Simulation summary

When rhombohedral CsIrF6 in R-3m, No. 166 is calculated with PBEsol+SOC, the net magnetization is 0.14 Bohr magnetons per atom. We ran WC on MnAl4 in I4/m and found that its net magnetization is 0.26 Bohr magnetons per atom. We ran TM on UCo4B in P6/mmm (remark: doubtful) and found that its net magnetization is 0.13 Bohr magnetons per atom. When orthorhombic TiBr2Cl in Ama2, No. 40 is calculated with DFT (r2SCAN), the net magnetization is 0.00 Bohr magnetons per atom. When orthorhombic FeCoNi6 in Cmcm, No. 63 (-0.5% isotropic strain within the (010) plane) is calculated with DFT (r2SCAN), the net magnetization is 1.17 Bohr magnetons per atom. When tetragonal IrMn in P4/mmm, No. 123 is calculated with BEEF-vdW, the net magnetization is 0.00 Bohr magnetons per atom. When tetragonal Cr3Pt2Pd5 in P4/mmm, No. 123 is calculated with DFT (PBEsol), the net magnetization is 0.17 Bohr magnetons per atom. When LaNiO6Br in P312 (on the lattice of LaNiO6I) is calculated with DFT (PBEsol), the net magnetization is 0.22 Bohr magnetons per atom.